{"compound": "HfPt2SSe5", "space_group": "Cm", "system": "sheet, 1 layer thick", "method": "HSE06@PBE", "remark": "doubtful", "electron affinity [eV]": 4.56}
{"compound": "wurtzite indium phosphide", "system": "(10-10) facet, 3.6 Å slab", "method": "HSE06@PBE", "electron affinity [eV]": 3.13, "experiment": "InP (F-43m): electron affinity = 4.4 eV (300 K)"}
{"compound": "lanthanum aluminate", "space_group": "I4/mcm", "system": "(100) facet, 10.8 Å slab", "method": "DFT-PBE", "electron affinity [eV]": 2.36}
{"compound": "ordered AlAs0.5P0.5", "space_group": "Pmc21", "system": "(010) facet, 20.4 Å slab", "method": "PBE+D3(BJ)", "electron affinity [eV]": 3.85}
{"compound": "3R-tungsten disulfide", "system": "sheet, 2 layers thick", "method": "SCAN", "remark": "doubtful", "electron affinity [eV]": 4.06}
{"compound": "LiAlO2", "space_group": "P41212", "system": "(001) surface, 7.8 Å film", "method": "DFT-PBEsol", "electron affinity [eV]": 2.56}
{"compound": "zirconia", "system": "(001) film, thickness ≈ 8 Å, Sn substituted for the outermost Zr", "method": "DFT-PBE", "electron affinity [eV]": 4.52}
{"compound": "GeSe6Sn2", "space_group": "C2/m", "system": "sheet, 1 layer thick", "method": "DFT-HSE06", "electron affinity [eV]": 5.28}
{"compound": "Br6Mg2Sn", "system": "neutral vacancy on the magnesium sublattice (V_{Mg}) in a sheet, 27-atom supercell", "method": "DFT-PBE", "electron affinity [eV]": 5.69}
{"compound": "K4NaCl5", "space_group": "R-3m", "system": "(11-20) surface, 8.8 Å film", "method": "WC", "electron affinity [eV]": 0.82}
{"compound": "β-quartz beryllium fluoride", "system": "(10-11) facet, 13.3 Å slab", "method": "SCAN", "electron affinity [eV]": 2.49}
{"compound": "β-silicon nitride", "system": "(0001) facet, 4.3 Å slab", "method": "DFT-r2SCAN", "electron affinity [eV]": 4.34, "experiment": "Si3N4 (amorphous): electron affinity = 2.1 eV"}